First-principles data

| compound | system | method | remark | log10 of the net rate per site in s⁻¹, ignoring competing reactions (150 °C) | log10 of the net rate per site in s⁻¹, ignoring competing reactions (250 °C) | log10 of the net rate per site in s⁻¹, ignoring competing reactions (350 °C) | log10 of the net rate per site in s⁻¹, ignoring competing reactions (450 °C) |
|---|---|---|---|---|---|---|---|
| amorphous SiO$_2$ with 4.1 Si-CH$_3$ groups/nm² | reaction Mo(CO)6 → Mo(CO)5* + CO, 1.45 nm² surface unit cell, gas-phase pressure of 10 Pa | transition-state theory on r2SCAN+rVV10 | this method missed its lab check on sticking probabilities; may include the release of crowding strain; one patch of a glass that a learned potential made; the slab may have a lower form | -9.6 | -7.6 | -6.3 | -5.2 |